a single gas-phase pair of neutral Na and Sr atoms (state: lowest found, energy reference: free atoms) was studied in scalar-relativistic r2SCAN (remark: not checked against measurements), where its two-body interaction energy at 1.1 Å separation equals 58.78 eV, its two-body interaction energy at 1.2 Å separation equals 41.88 eV, its two-body interaction energy at 1.3 Å separation equals 29.91 eV, its two-body interaction energy at 1.4 Å separation equals 21.39 eV, its two-body interaction energy at 1.5 Å separation equals 15.33 eV and its two-body interaction energy at 1.6 Å separation equals 11.11 eV. Within scalar-relativistic LDA, an isolated pair of neutral Se and Rh atoms (lowest electronic state found, relative to the separate atoms) (remark: not checked against measurements) is found to have a two-body interaction energy at 0.3 Å separation of 9433.8 eV, a two-body interaction energy at 0.35 Å separation of 6296.6 eV, a two-body interaction energy at 0.4 Å separation of 4415.2 eV, a two-body interaction energy at 0.45 Å separation of 3178.7 eV, a two-body interaction energy at 0.5 Å separation of 2259.7 eV and a two-body interaction energy at 0.6 Å separation of 1213.2 eV. Within scalar-relativistic Hartree-Fock, an isolated pair of neutral Co and Pd atoms (lowest electronic state found, relative to the separate atoms) (remark: not checked against measurements) is found to have a two-body interaction energy at 1.3 Å separation of 34.47 eV, a two-body interaction energy at 1.4 Å separation of 23.14 eV, a two-body interaction energy at 1.5 Å separation of 15.16 eV, a two-body interaction energy at 1.6 Å separation of 9.755 eV, a two-body interaction energy at 1.8 Å separation of 3.631 eV and a two-body interaction energy at 2 Å separation of 1.024 eV. Within scalar-relativistic LDA, a single gas-phase pair of neutral Ne and Tc atoms (state: lowest found, energy reference: free atoms) (remark: not checked against measurements) is found to have a two-body interaction energy at 0.2 Å separation of 8114.0 eV, a two-body interaction energy at 0.25 Å separation of 5030.0 eV, a two-body interaction energy at 0.3 Å separation of 3272.1 eV, a two-body interaction energy at 0.35 Å separation of 2232.5 eV, a two-body interaction energy at 0.4 Å separation of 1588.9 eV and a two-body interaction energy at 0.45 Å separation of 1164.8 eV. a single gas-phase pair of neutral Mg and Si atoms (state: lowest found, energy reference: free atoms) was studied in scalar-relativistic PBE0 (remark: not checked against measurements), where its two-body interaction energy at 1.4 Å separation equals 12.76 eV, its two-body interaction energy at 1.5 Å separation equals 9.232 eV, its two-body interaction energy at 1.6 Å separation equals 6.305 eV, its two-body interaction energy at 1.8 Å separation equals 2.379 eV, its two-body interaction energy at 2 Å separation equals 0.275 eV and its two-body interaction energy at 2.2 Å separation equals -0.721 eV. Within scalar-relativistic r2SCAN, a single gas-phase pair of neutral Ne and P atoms (state: lowest found, energy reference: free atoms) (remark: not checked against measurements) is found to have a two-body interaction energy at 2.4 Å separation of 0.424 eV, a two-body interaction energy at 2.6 Å separation of 0.209 eV, a two-body interaction energy at 2.8 Å separation of 0.097 eV and a two-body interaction energy at 3 Å separation of 0.041 eV. Within scalar-relativistic LDA, an isolated pair of neutral Cr and Ag atoms (lowest electronic state found, relative to the separate atoms) (remark: not checked against measurements) is found to have a two-body interaction energy at 2 Å separation of -0.560 eV, a two-body interaction energy at 2.2 Å separation of -1.574 eV and a two-body interaction energy at 2.4 Å separation of -1.878 eV. Within scalar-relativistic LDA, an isolated pair of neutral Zn and Pt atoms (lowest electronic state found, relative to the separate atoms) (remark: not checked against measurements; lacks spin-orbit coupling, which matters here) is found to have a two-body interaction energy at 1 Å separation of 171.9 eV, a two-body interaction energy at 1.1 Å separation of 107.0 eV, a two-body interaction energy at 1.2 Å separation of 66.61 eV, a two-body interaction energy at 1.3 Å separation of 41.06 eV, a two-body interaction energy at 1.4 Å separation of 24.70 eV and a two-body interaction energy at 1.5 Å separation of 14.20 eV.